First-principles data

At the rVV10 level, MnW2S4Se2 [P3m1, No. 156] (remark: not the ground state) shows a computed band gap Eg of 0.00 eV. At the PET-MAD-S 1.6 (machine-learned potential) level, LiRu3Si2 [P4/mmm, No. 123] shows a formation energy of -0.39 eV per atom. At the HSE06 level, Al3NAs2 [P3m1, No. 156] shows a lowest optical phonon frequency at Γ (imaginary shown as negative) of 67.95 cm-1. At the HSE06 level, Sn4Au3 [C2/m, No. 12] shows a formation energy of -0.10 eV per atom.